According to PET-OMat-S (machine-learned potential), monoclinic Cu$_{7}$Pt$_{3}$ (space group Cm) has a bulk modulus of 166 GPa.